Simulation summary

a-Al28.6Si7.3Na4.4O59.7 was studied in r2SCAN+rVV10 (remark: a learned potential made the glass), where its dens. equals 2.816 g/cc, its elastic modulus (E) equals 115 GPa, its average coordination number of the cations equals 4.49, its mean bond distance equals 1.870 Å and its formation energy equals -3.09 eV per atom.
Within r2SCAN+rVV10, a-In12.5Ga10.9Zn7.9W6.4O62.3 (remark: a learned potential made the glass) is found to have a dens. of 6.218 g/cc, an elastic modulus (E) of 83.2 GPa, an average coordination number of the cations of 4.96, a mean bond distance of 1.993 Å and a formation energy of -1.92 eV per atom.
a-Al33Si10.4O28.8N27.7 was studied in r2SCAN+rVV10 (remark: a learned potential made the glass), where its dens. equals 3.111 g/cc, its elastic modulus (E) equals 204 GPa, its average coordination number of the cations equals 4.28, its mean bond distance equals 1.823 Å and its formation energy equals -2.18 eV per atom.
a-Hf20.5Zr7.6Y5.7Si4.2O40.4N21.7 was studied in DFT-r2SCAN (remark: a learned potential made the glass), where its DC dielectric constant equals 21.4.
amorphous Ti52La36Al12 oxide was studied in r2SCAN+rVV10 (remark: a learned potential made the glass), where its dens. equals 4.878 g/cc, its elastic modulus (E) equals 97.1 GPa, its average coordination number of the cations equals 6.09, its mean bond distance equals 2.183 Å and its formation energy equals -3.51 eV per atom.
Within DFT-r2SCAN, a-In18.7Ga14.8Sn5.4O61.1 (remark: a learned potential made the glass) is found to have a DC dielectric constant of 15.2.
amorphous Zn70In17Mg13 oxide was studied in r2SCAN with HSE06's shift (remark: a learned potential made the glass), where its refractive index at 633 nm equals 2.056.
amorphous Hf67Mg33 oxide was studied in DFT-r2SCAN (remark: a learned potential made the glass), where its DC dielectric constant equals 16.3.
Within DFT-r2SCAN, amorphous Al51B28Si21 oxide (remark: a learned potential made the glass) is found to have a DC dielectric constant of 5.74.
Within r2SCAN+rVV10, a-GeSbTeSe (atomic ratio Ge:Sb:Te:Se = 8:20:15:57) (remark: a learned potential made the glass) is found to have a dens. of 4.977 g/cc, an elastic modulus (E) of 17.0 GPa, an average coordination number Z of 2.43, a mean bond distance of 2.575 Å and a formation energy of -0.115 eV per atom.
Within r2SCAN with HSE06's shift, amorphous Sn38Zn29Al25Ga8 oxide (remark: a learned potential made the glass) is found to have a computed optical band gap Eg from the Tauc plot of 2.73 eV and a refractive index at 633 nm of 1.948.
Within r2SCAN+rVV10, amorphous Al72Sr28 oxide (remark: a learned potential made the glass) is found to have a dens. of 3.495 g/cc, an elastic modulus (E) of 96.4 GPa, an average coordination number of the cations of 5.02, a mean bond distance of 2.101 Å and a formation energy of -3.25 eV per atom.
Within r2SCAN with HSE06's shift, a-Si26.8Ca4.5P3.1O65.7 (remark: a learned potential made the glass) is found to have a computed optical band gap Eg from the Tauc plot of 7.25 eV and a refractive index at 633 nm of 1.512.
Within r2SCAN with HSE06's shift, a-Si26.2Ca17.5O29.3N27 (remark: a learned potential made the glass) is found to have a computed optical band gap Eg from the Tauc plot of 4.80 eV and a refractive index at 633 nm of 1.837.
a-Hf29.4Al4.8O65.9 was studied in r2SCAN+rVV10 (remark: a learned potential made the glass), where its dens. equals 8.807 g/cc, its elastic modulus (E) equals 154 GPa, its average coordination number of the cations equals 6.18, its mean bond distance equals 2.078 Å and its formation energy equals -3.67 eV per atom.
Within r2SCAN+rVV10, amorphous In58Sn36W6 oxide (remark: a learned potential made the glass) is found to have a dens. of 6.807 g/cc, an elastic modulus (E) of 107 GPa, an average coordination number of the cations of 5.76, a mean bond distance of 2.111 Å and a formation energy of -1.81 eV per atom.
Within r2SCAN+rVV10, a-La23.5Y7.7Ti7.3O61.5 (remark: a learned potential made the glass) is found to have a dens. of 5.708 g/cc, an elastic modulus (E) of 90.9 GPa, an average coordination number of the cations of 6.39, a mean bond distance of 2.356 Å and a formation energy of -3.68 eV per atom.
Within DFT-r2SCAN, a-Al18.2Ta12.3Ti3.8O65.7 (remark: a learned potential made the glass) is found to have a DC dielectric constant of 13.3.
Within r2SCAN with HSE06's shift, a-Si30.3B9.1O33.3N27.3 (remark: a learned potential made the glass) is found to have a computed optical band gap Eg from the Tauc plot of 5.12 eV and a refractive index at 633 nm of 1.721.
Within r2SCAN+rVV10, amorphous Al66B24Si10 oxide (remark: a learned potential made the glass) is found to have a dens. of 2.838 g/cc, an elastic modulus (E) of 118 GPa, an average coordination number of the cations of 4.23, a mean bond distance of 1.720 Å and a formation energy of -3.01 eV per atom.
a-Sn23.2Ga4.9W4.6O67.4 was studied in DFT-r2SCAN (remark: a learned potential made the glass), where its DC dielectric constant equals 13.7.
Within r2SCAN+rVV10, amorphous B53Si47 oxide (remark: a learned potential made the glass) is found to have a dens. of 2.037 g/cc, an elastic modulus (E) of 37.2 GPa, an average coordination number of the cations of 3.46, a mean bond distance of 1.503 Å and a formation energy of -2.75 eV per atom.
a-Sn11.4Si11In7.7Zn6.6O63.2 was studied in r2SCAN with HSE06's shift (remark: a learned potential made the glass), where its computed optical band gap Eg from the Tauc plot equals 2.96 eV and its refractive index at 633 nm equals 1.867.
a-GeTeS (atomic ratio Ge:Te:S = 50:33:17) was studied in r2SCAN with HSE06's shift (remark: a learned potential made the glass; this method failed a lab check: Tauc gap, between like materials), where its computed optical band gap Eg from the Tauc plot equals 0.440 eV.